With r2SCAN+rVV10 with HSE06 band edges, we obtain for orthorhombic Si2N2O(010) on SiO2(101) [I-42d] an E_v(Si2N2O) - E_v(SiO2) of 1.67 eV and an E_c(Si2N2O) - E_c(SiO2) of 0.50 eV.